Simulation summary

DFT-PBEsol predicts that a (011) slab of IrPd2BiSbTe [Pnma, no. 62] has a surface energy of 0.87 J/m2. DFT-r2SCAN gives Al2O3 [P21/c] a calculated band gap of 5.31 eV. In the lab, Al2O3 (α, R-3c) shows a band gap of 8.7 eV (single crystal).